Simulation summary

r²SCAN+rVV10 run on HfSe6VZr (P312, no. 149) finished: magnetization M = 0.13 μ_B/atom
DFT-LDA run on Cr2ZrTiN4 (C2/m), spins up-up-down finished: magnetization M = 0.07 μ_B/atom
LDA (VWN) run on AuNi2Zn (P4/mmm, no. 123), at a pressure of 5 GPa finished: magnetization M = 0.00 μ_B/atom
vdW-DF2 run on Co7Ti (P-6m2, no. 187) (remark: doubtful) finished: magnetization M = 1.06 μ_B/atom
DFT-LDA run on MnSiN2 (manganese silicon nitride) (P63/mmc, no. 194), using the MnCN2 cell parameters finished: magnetization M = 0.76 μ_B/atom
r2SCAN meta-GGA run on Ca4O10V3 (I4/mmm, no. 139) finished: magnetization M = 0.18 μ_B/atom
DFT-LDA run on Co2CuAl (P4/mmm), on the lattice of Ru2CuAl finished: magnetization M = 0.33 μ_B/atom
r2SCAN meta-GGA run on Fe4Ga3Si (Im-3m, no. 229) finished: magnetization M = 0.97 μ_B/atom
DFT-LDA run on MnSe3V (P21/m, no. 11), (001) biaxial strain, ε = +0.75% finished: magnetization M = 0.00 μ_B/atom
HSE12s run on CdCeCu (P-62m, no. 189) (remark: doubtful) finished: magnetization M = 0.43 μ_B/atom
HSE06 hybrid DFT run on Mn6CoPtNi4 (Amm2) finished: magnetization M = 2.42 μ_B/atom
r2SCAN meta-GGA run on MnTiF6 (manganese hexafluorotitanate) (P-1, no. 2), (010) biaxial strain, ε = -1% finished: magnetization M = 0.00 μ_B/atom